compound & space group & theory & remark & enthalpy of formation [eV atom⁻¹] \\
\hline
CaO$_{3}$Pd & P6$_{3}$22 & SevenNet-l3i5 (machine-learned potential) & - & -1.41 \\
BaPtSiZn$_{2}$ & I4mm & LDA & - & -0.50 \\
Cd$_{2}$InN$_{4}$P & Pmn2$_{1}$ & r2SCAN & - & -0.21 \\
Sn2ZnSSe2 & P3m1 & r2SCAN & - & -0.47 \\
Sr4N2HCl & R-3m & PET-MAD-S 1.6 (machine-learned potential) & - & -1.24 \\
ordered W$_{0.5}$Mo$_{0.5}$Se$_{1.25}$Te$_{0.75}$ & P3m1 & r2SCAN+rVV10 & - & -0.47 \\
In2GaBAs4 & Pmm2 & r2SCAN & - & -0.15 \\
CSi$_{9}$ & R3m & rev-vdW-DF2 & doubtful: it includes the strain energy of another functional's geometry & 0.18 \\
Cl$_{3}$F$_{3}$O$_{2}$W$_{2}$ & Pm & optPBE-vdW & - & -2.01 \\
AgCd2GaSe4 & I-42m & r2SCAN & - & -0.65 \\
B$_{2}$CoRe & Amm2 & r2SCAN & - & -0.21 \\
Al$_{4}$RhTi & Cmmm & SevenNet-l3i5 (machine-learned potential) & - & -0.44 \\
Mg3ZnGe2O8 & P-3m1 & rev-vdW-DF2 & - & -2.23 \\
double perovskite Cs2AgSbBr6 & Fm-3m & SevenNet-l3i5 (machine-learned potential) & - & -1.18 \\
Br$_{2}$H$_{2}$Pt & Cmmm & rVV10 & - & -0.04 \\
FePdCu2 & P4mm & PET-OMat-S (machine-learned potential) & - & 0.00 \\